Q: What does ωB97X-D3(BJ) give for gaseous PtH(CH3)2Cl?
A: The dipole moment is 4.22 D.